DFT results

At the DFT (r2SCAN) level, C$_{12}$H$_{14}$N$_2$ in P2$_1$ shows a non-SOC r2SCAN band gap of 3.87 eV.